Relaxed structures from a DFT study of the reaction O-H* + TiCl4 → O-TiCl3* + HCl (first ligand exchange) on hydroxylated hexagonal La2O3(0001), with 10.0 OH per nm²

They can include metastable forms and reference structures, such as a clean host or a free molecule. Learned potentials proposed many of the starting structures, and made any amorphous part.

A slab (Cl3H11La36O60Ti), relaxed in r2SCAN+rVV10 with the first 45 atoms held:
111
Lattice="11.7859 0 0 -5.893 10.2069 0 0 0 30" pbc="T T F"
O 1.963 1.134 6
O 5.891 1.134 6
O 9.82 1.134 6
O -0.001 4.536 6
O 3.927 4.536 6
O 7.856 4.536 6
O -1.966 7.938 6
O 1.963 7.938 6
O 5.891 7.938 6
La -0.001 2.267 6.603
La 3.928 2.267 6.603
La 7.856 2.267 6.603
La -1.965 5.67 6.603
La 1.963 5.67 6.603
La 5.892 5.67 6.603
La -3.93 9.072 6.603
La -0.001 9.072 6.603
La 3.928 9.072 6.603
O 3.926 0 8.106
O 7.855 0 8.106
O 11.784 0 8.106
O 1.962 3.402 8.106
O 5.891 3.402 8.106
O 9.82 3.402 8.106
O -0.002 6.805 8.106
O 3.926 6.805 8.106
O 7.855 6.805 8.106
La 1.96 1.131 9.585
La 5.888 1.131 9.585
La 9.817 1.131 9.585
La -0.005 4.533 9.585
La 3.924 4.533 9.585
La 7.853 4.533 9.585
La -1.969 7.936 9.585
La 1.96 7.936 9.585
La 5.888 7.936 9.585
O -0.004 2.265 10.241
O 3.924 2.265 10.241
O 7.853 2.265 10.241
O -1.968 5.668 10.241
O 1.96 5.668 10.241
O 5.889 5.668 10.241
O -3.933 9.07 10.241
O -0.004 9.07 10.241
O 3.924 9.07 10.241
O 5.898 1.046 12.018
O 1.891 1.175 12.038
O 9.882 1.167 12.04
O 5.891 7.927 11.961
O 3.993 4.576 12.081
O 7.805 4.575 12.098
O -1.941 7.903 12.134
O 1.901 7.886 12.122
O -0.005 4.558 12.258
La 3.914 2.223 12.679
La 7.874 2.223 12.673
La 2.05 5.634 12.744
La 5.891 5.777 12.723
La -4.002 9.112 12.75
La -0.011 9.072 12.664
La 3.961 9.088 12.743
La 0 2.236 12.818
La -2.045 5.639 12.759
O 5.91 2.793 14.186
O 5.778 9.877 14.181
O 9.299 3.213 14.311
O 2.571 3.255 14.333
O 3.999 7.165 14.301
O -4.021 7.297 14.337
O 8.129 0.158 14.436
O 3.667 0.264 14.406
H 5.905 3.661 14.666
O -0.029 8.688 15.036
O 1.646 5.874 15.12
O 5.942 5.208 15.209
O -1.72 5.827 15.154
O 0.088 2.35 15.361
La 5.878 0.812 15.712
La 9.829 1.333 15.734
La 5.867 7.816 15.737
La 3.721 4.726 15.797
La 2.168 1.423 15.89
La 8.101 4.609 15.861
La -2.105 8.011 15.906
La 2.029 7.992 15.9
La 0 4.619 16.176
O 7.599 2.278 16.662
O 4.417 2.554 16.7
O 4.088 9.367 16.797
O -4.426 9.464 16.782
O 7.908 6.641 17.244
O 3.876 6.615 17.255
O -0.005 6.918 17.303
O -1.7 10.045 17.301
O -1.853 3.556 17.377
O 1.921 3.617 17.374
H 7.663 2.24 17.625
H 4.316 2.318 17.628
H 4.093 9.131 17.732
H -4.057 9.323 17.659
O 1.28 9.779 17.753
H 7.873 6.659 18.204
H 3.815 6.791 18.199
H -0.054 7.101 18.246
H -1.41 9.894 18.207
H 9.704 3.37 18.292
H 2.157 3.675 18.303
Ti 1.465 9.838 19.405
Cl 7.812 1.77 19.948
Cl 3.177 8.497 19.984
Cl -0.445 9.124 20.335
